Computed values

[LAK on r2SCAN geometries] low-density amorphous InGaZnO4 (5.24 g/cm³), Ga atom (neighbours O at 1.81, 1.81, 1.86 and 1.88 Å; nearest metal Zn at 2.79 Å; 2.4 Å from the defect) at interstitial H (charge +1; as a hydroxyl; nearest metals Ga at 2.4 Å, In at 2.6 Å, Zn at 2.7 Å, Ga at 2.9 Å and Zn at 3.4 Å) (remark: such values missed their lab check; a learned potential made the glass): ⁷¹Ga quadrupolar coupling constant C_Q = 10.1 MHz, asymmetry parameter of the nuclear quadrupole interaction = 0.83
[HSE06 on r2SCAN geometries] amorphous ternary oxide containing indium and gallium in a mole ratio of 1 to 5, Ga atom (bonded to 4 O; 3.75 Å from the defect) at interstitial H (charge -1; as a hydroxyl; nearest metals Ga at 2.5 Å, In at 2.7 Å, Ga at 2.7 Å, Ga at 2.9 Å and Ga at 2.9 Å) (remark: such values missed their lab check; a learned potential made the glass; metals trap two of the electrons, and in HSE06 such forms are almost never as stable as charge +1): ⁷¹Ga quadrupolar coupling constant C_Q = -15.4 MHz
[HSE06 on r2SCAN geometries] amorphous In-Ga-Zn-O (In:Ga:Zn = 1:2:1), Ga atom (bonded to 4 O; to 5 O without the defect; 4.00 Å from the defect) at an O vacancy holding one H (charge -1; as H on metal; the missing O was bonded to 2 Ga and 1 Zn; nearest metals Ga at 1.4 Å, Ga at 2.1 Å, Zn at 2.6 Å, Ga at 2.9 Å and Ga at 3.1 Å) (remark: such values missed their lab check; a learned potential made the glass; it may ionize in a larger cell; metals trap two of the electrons, and in HSE06 such forms are almost never as stable as charge +1): ⁷¹Ga quadrupolar coupling constant C_Q = 15.5 MHz
[HSE06 on r2SCAN geometries] amorphous ternary oxide containing indium and gallium in a mole ratio of 1 to 2, Ga atom (bonded to 4 O; to 5 O without the defect; 2.19 Å from the defect) at an O vacancy (charge +2; the missing O was bonded to 1 In and 2 Ga; nearest metals In at 2.1 Å, Ga at 2.2 Å, Ga at 2.4 Å, Ga at 3.0 Å and Ga at 3.7 Å) (remark: such values missed their lab check; a learned potential made the glass; includes a lasting rearrangement of the glass): ⁷¹Ga quadrupolar coupling constant C_Q = 26.6 MHz
[HSE06 on r2SCAN geometries] a-Ga2O3, Ga atom (bonded to 4 O at 1.82 to 1.88 Å), quenched structure 8, no defects (remark: such values missed their lab check; a learned potential made the glass): ⁷¹Ga quadrupolar coupling constant C_Q = 12.0 MHz
[LAK on r2SCAN geometries] amorphous In-Ga-Zn-O (In:Ga:Zn = 4:1:1), Ga atom (bonded to 5 O; 3.70 Å from the defect) at interstitial H (charge -1; as a hydroxyl; nearest metals In at 2.5 Å, In at 2.5 Å, Zn at 2.5 Å, In at 2.8 Å and In at 3.0 Å) (remark: such values missed their lab check; a learned potential made the glass; metals trap two of the electrons, and in HSE06 such forms are almost never as stable as charge +1; includes a lasting rearrangement of the glass; the sign means little, as η is near 1): ⁷¹Ga quadrupolar coupling constant C_Q = -17.6 MHz
[r²SCAN] amorphous ternary oxide containing gallium and zinc in a mole ratio of 2 to 1, Ga atom (bonded to 4 O; 2.33 Å from the defect) at interstitial H (charge -1; as a hydroxyl; nearest metals Ga at 2.3 Å, Zn at 2.4 Å, Ga at 2.5 Å, Ga at 2.5 Å and Zn at 2.7 Å) (remark: such values missed their lab check; a learned potential made the glass; metals trap two of the electrons; includes a lasting rearrangement of the glass): ⁷¹Ga quadrupolar coupling constant C_Q = 20.0 MHz, asymmetry parameter of the nuclear quadrupole interaction = 0.71
[HSE06 on r2SCAN geometries] amorphous In-Ga-Zn-O (In:Ga:Zn = 1:4:1), Ga atom (bonded to 6 O at 1.92 to 2.04 Å), quenched structure 4, no defects (remark: such values missed their lab check; a learned potential made the glass): ⁷¹Ga quadrupolar coupling constant C_Q = 12.0 MHz
[r²SCAN] amorphous In-Ga-Zn-O (In:Ga:Zn = 1:3:6), Ga atom (neighbours O at 1.80, 1.81, 1.85 and 1.86 Å; nearest metal Zn at 2.97 Å; 2.17 Å from the defect) at interstitial H (charge +1; as a hydroxyl; nearest metals Ga at 2.2 Å, Zn at 2.3 Å, Zn at 2.3 Å, Zn at 2.7 Å and Zn at 2.8 Å) (remark: such values missed their lab check; a learned potential made the glass; includes a lasting rearrangement of the glass): ⁷¹Ga quadrupolar coupling constant C_Q = 9.8 MHz, asymmetry parameter of the nuclear quadrupole interaction = 0.77
[r²SCAN] amorphous In-Ga-Zn-O (In:Ga:Zn = 2:3:1), Ga atom (bonded to 4 O; 3.90 Å from the defect) at interstitial H (charge +1; as a hydroxyl; nearest metals Ga at 2.4 Å, Ga at 2.5 Å, In at 2.7 Å, Ga at 2.9 Å and Ga at 3.0 Å) (remark: such values missed their lab check; a learned potential made the glass): ⁷¹Ga quadrupolar coupling constant C_Q = 17.0 MHz, asymmetry parameter of the nuclear quadrupole interaction = 0.74
[r²SCAN] amorphous Ga-Zn oxide (Ga:Zn = 1:2), Ga atom (bonded to 4 O; 3.62 Å from the defect) at interstitial H (charge -1; as H on metal; nearest metals Zn at 1.7 Å, Ga at 1.7 Å, Zn at 2.7 Å, Zn at 3.0 Å and Zn at 3.1 Å) (remark: such values missed their lab check; a learned potential made the glass; usually not the lowest form at this charge): ⁷¹Ga quadrupolar coupling constant C_Q = 14.4 MHz, asymmetry parameter of the nuclear quadrupole interaction = 0.67
[HSE06 on r2SCAN geometries] amorphous ternary oxide containing indium and gallium in a mole ratio of 1 to 1, Ga atom (bonded to 4 O; to 5 O without the defect; 2.52 Å from the defect) at an O vacancy (charge 0; the missing O was bonded to 1 In and 2 Ga; nearest metals In at 1.5 Å, Ga at 1.8 Å, Ga at 2.5 Å, Ga at 3.0 Å and Ga at 3.6 Å) (remark: such values missed their lab check; a learned potential made the glass): ⁷¹Ga quadrupolar coupling constant C_Q = -32.2 MHz
[LAK on r2SCAN geometries] amorphous ternary oxide containing indium and gallium in a mole ratio of 2 to 1, Ga atom (bonded to 4 O; 3.59 Å from the defect) at an O vacancy (charge 0; the missing O was bonded to 2 In and 2 Ga; nearest metals Ga at 1.6 Å, Ga at 1.7 Å, In at 2.6 Å, In at 2.8 Å and Ga at 3.4 Å) (remark: such values missed their lab check; a learned potential made the glass; includes a lasting rearrangement of the glass): ⁷¹Ga quadrupolar coupling constant C_Q = 22.8 MHz
[HSE06 on r2SCAN geometries] amorphous ternary oxide containing gallium and zinc in a mole ratio of 5 to 1, Ga atom (bonded to 4 O; 3.66 Å from the defect) at an O vacancy (charge 0; the missing O was bonded to 3 Ga; nearest metals Ga at 1.5 Å, Ga at 1.6 Å, Ga at 2.8 Å, Ga at 3.1 Å and Ga at 3.7 Å) (remark: such values missed their lab check; a learned potential made the glass): ⁷¹Ga quadrupolar coupling constant C_Q = 16.0 MHz
[r²SCAN] amorphous In-Ga-Zn-O (In:Ga:Zn = 1:3:2), Ga atom (bonded to 4 O; 3.74 Å from the defect) at an O vacancy (charge +2; the missing O was bonded to 2 Ga and 1 Zn; nearest metals Ga at 1.9 Å, Zn at 2.1 Å, Ga at 2.6 Å, Ga at 3.2 Å and Zn at 3.3 Å) (remark: such values missed their lab check; a learned potential made the glass): ⁷¹Ga quadrupolar coupling constant C_Q = 17.7 MHz, asymmetry parameter of the nuclear quadrupole interaction = 0.33
[HSE06 on r2SCAN geometries] amorphous In-Ga-Zn-O (In:Ga:Zn = 2:1:2), Ga atom (bonded to 5 O; 3.07 Å from the defect) at an O vacancy (charge +2; the missing O was bonded to 2 In and 1 Zn; nearest metals In at 1.7 Å, In at 2.4 Å, Zn at 2.8 Å, Ga at 3.1 Å and Zn at 3.5 Å) (remark: such values missed their lab check; a learned potential made the glass; the sign means little, as η is near 1): ⁷¹Ga quadrupolar coupling constant C_Q = 15.2 MHz
[HSE06 on r2SCAN geometries] amorphous In-Ga-Zn-O (In:Ga:Zn = 3:2:1), Ga atom (bonded to 5 O; 3.10 Å from the defect) at an O vacancy holding two H (charge 0; as two H on metals; the missing O was bonded to 1 In, 1 Ga and 1 Zn; nearest metals Ga at 1.8 Å, Zn at 1.9 Å, In at 2.2 Å, Ga at 3.2 Å and Ga at 3.5 Å) (remark: such values missed their lab check; a learned potential made the glass; the sign means little, as η is near 1): ⁷¹Ga quadrupolar coupling constant C_Q = 25.2 MHz
[r²SCAN] amorphous ternary oxide containing indium and gallium in a mole ratio of 3 to 1, Ga atom (bonded to 6 O; 2.46 Å from the defect) at interstitial H (charge +1; as a hydroxyl; nearest metals Ga at 2.5 Å, In at 2.5 Å, Ga at 2.7 Å, In at 2.7 Å and Ga at 3.0 Å) (remark: such values missed their lab check; a learned potential made the glass; includes a lasting rearrangement of the glass): ⁷¹Ga quadrupolar coupling constant C_Q = 17.4 MHz, asymmetry parameter of the nuclear quadrupole interaction = 0.64
[HSE06 on r2SCAN geometries] amorphous In-Ga-Zn-O (In:Ga:Zn = 1:1:2), Ga atom (bonded to 4 O and 1 H; to 4 O without the defect; 1.73 Å from the defect) at interstitial H (charge -1; as H on metal; nearest metals Zn at 1.6 Å, Ga at 1.7 Å, Ga at 3.5 Å, In at 3.5 Å and In at 3.6 Å) (remark: such values missed their lab check; a learned potential made the glass; usually not the lowest form at this charge): ⁷¹Ga quadrupolar coupling constant C_Q = 10.1 MHz
[r²SCAN] amorphous ternary oxide containing gallium and zinc in a mole ratio of 1 to 1, Ga atom (bonded to 4 O; 3.05 Å from the defect) at an O vacancy (charge +2; the missing O was bonded to 4 Zn; nearest metals Zn at 1.8 Å, Zn at 2.1 Å, Zn at 2.4 Å, Zn at 2.5 Å and Ga at 3.0 Å) (remark: such values missed their lab check; a learned potential made the glass): ⁷¹Ga quadrupolar coupling constant C_Q = -10.8 MHz, asymmetry parameter of the nuclear quadrupole interaction = 0.30